According to LDA, thortveitite-type Cu2As2O7 (uniaxially strained by +0.8% along [001]) (remark: doubtful: the run may have ended in a false, metastable or unconverged electronic or spin state) has a net magnetic moment of 0.00 μB per atom.